DFT results

Compound, System, Method, Remark, ΔG of the reactant complex vs. separated reactants (25 °C) [kJ/mol], Gibbs free energy difference ΔG at 25 °C of transition state 1 (Sc-O formation accompanied by H transfer) with respect to the sum of the isolated reactants [kJ/mol], Gibbs energy with respect to the infinitely separated reactants of the intermediate with the bond intact and a new group other than water coordinated to the metal at 25 °C [kJ/mol], "ΔG‡ of the second TS (Sc–N scission with H transfer, 25 °C) measured from the separated reactants [kJ/mol]", Gibbs energy ΔG of the post-reactive complex relative to the reactants at infinite separation (25 °C) [kJ/mol]
the aqueous cleavage of the Sc-N bond of Sc(OH)F(H2O)-NHSc(OH)2(H2O) (a cluster model of ScN) by H2O2 (keeping its O-O bond), "3 further explicit waters, etchant at 1 mol/L, a path on which the metal first binds the new group", PBE0-D3(BJ)/SMD//B3LYP-D4, "this method missed its lab check; includes the metal's uptake of water; the metal may hold too few waters; forms with a further bridge, which can be much lower, were left out", -61.4, -27.9, -75.1, -33.3, -133.4